compound & space group & method & result \\
\hline
Y6PtSe2S3 & C2/m & DFT-r2SCAN & colour CIELAB (L*) 71; colour CIELAB (a*) 2; colour CIELAB (b*) 32; colour CIELAB (C*) 32 \\
Zn5Pt3Sr2 & #72 & DFT-r2SCAN & permittivity at 633 nm (ε1) -9.1; permittivity at 633 nm (ε2) 16 \\
GaAu3Sr & #107 & DFT-r2SCAN & computed band gap 0.00 eV \\
Y3Mg2Pt3 & P63/mcm & DFT-r2SCAN & field gradient Vzz (Y) 4.63 ×10²¹ V/m²; field gradient's asymmetry (Y) 0.58; field gradient Vzz (Mg) -0.14 ×10²¹ V/m²; field gradient's asymmetry (Mg) 0.00; quadrupole coupling size (Mg) 0.664 MHz; highest NQR line (Mg) 0.199 MHz \\
LaO2H2F & #11 & DFT-r2SCAN & formation energy -2.63 eV per atom \\
Zn2PdY2 & #12 & DFT-r2SCAN & interband ε2 (3 eV) 6.4; interband ε2 (5 eV) 4.5 \\
AlN3H9Cl3 & #2 & r²SCAN+rVV10 & distance to the next valence band 0.16 eV \\
TiYO3F & #12 & DFT-r2SCAN & nearest neighbours (Ti–O) 1.83 Å; nearest neighbours (Y–O) 2.17 Å; nearest neighbours (Y–F) 2.26 Å \\